Calculated properties

* sandwich of non-crystalline Al₂O₃ between TiN(001) slabs (oxygen content raised by 5.2 atoms per nm²), added Si atom (bonded to 5 O at 1.71 to 1.84 Å; 2.2 Å into the amorphous Al2O3 from the electrode's outer plane) at Si on Al's site (2.2 Å into the amorphous Al2O3 from the electrode's outer plane) in a stack: PBEsol ΔSCF on r2SCAN geometries (remark: atoms' shifts narrowly missed their lab check; one small model of the interface; the stack has a lower, rebuilt form; the oxide's binding energies are probably too high) Fermi-level-referenced Si 2p binding energy (calibrated with one measured line) 102.58 eV
* sandwich of non-crystalline Al₂O₃ between tungsten (110) slabs enriched in oxygen by 6.2 atoms per nm², added Si atom (bonded to 4 O at 1.60 to 1.66 Å; 3.1 Å into the amorphous Al2O3 from the electrode's outer plane) at Si on Al's site (3.1 Å into the amorphous Al2O3 from the electrode's outer plane) in a stack: r2SCAN ΔSCF (remark: atoms' shifts narrowly missed their lab check; one small model of the interface; the stack has a lower, rebuilt form; includes a wider rearrangement of the stack; the oxide's binding energies are probably too high) Fermi-level-referenced Si 2p binding energy (calibrated with one measured line) 103.46 eV
* sandwich of non-crystalline SiO₂ between molybdenum (110) slabs enriched in oxygen by 1.8 atoms per nm², Si atom (bonded to 4 O at 1.57 to 1.67 Å; 3.0 Å from the defect's centre; 4.5 Å into the amorphous SiO2 from the electrode's outer plane) at Mg on Si's site (3.2 Å into the amorphous SiO2 from the electrode's outer plane) in a stack: PBEsol ΔSCF on r2SCAN geometries (remark: atoms' shifts narrowly missed their lab check; one small model of the interface; the stack has a lower, rebuilt form; includes a wider rearrangement of the stack; the oxide's binding energies are probably too high) Fermi-level-referenced Si 2p binding energy (calibrated with one measured line) 102.97 eV